DFT results

According to rev-vdW-DF2, CH3C(CH2)NC(CH3)NCH(CH2)CH2/NiAl(100) (Al-terminated) has a minimum adsorbate–surface C–Al distance of 2.04 Å, a minimum adsorbate–surface N–Al distance of 1.90 Å, a longest C-C bond length in the adsorbate of 1.55 Å and a longest C–N bond in the adsorbed species of 1.52 Å.

At the rev-vdW-DF2 level, atomic C adsorbed on Al-terminated γ-TiAl(110) precovered with 17.5 Al per nm² (1.37 nm² cell) shows a minimum adsorbate–surface C–Al distance of 1.95 Å.

According to rev-vdW-DF2, CH3CH2CH on Al/Cu-terminated θ-CuAl2(101) has a minimum adsorbate–surface C–Al distance of 2.04 Å, a minimum adsorbate–surface C–Cu distance of 2.08 Å, a longest C–H bond in the adsorbed species of 1.12 Å and a d_C–C of the adsorbed species of 1.53 Å.

According to r2SCAN+rVV10, hexafluorobutadiene adsorbed on bare Al(111) (coverage 0.91 per nm², intact) (remark: at best metastable, as a reacted form is lower in r2SCAN+rVV10) has a shortest C-Al bond length between adsorbate and surface of 2.10 Å, a largest C-C bond length change upon adsorption of 0.166 Å and a largest C-F bond length change upon adsorption of 0.080 Å.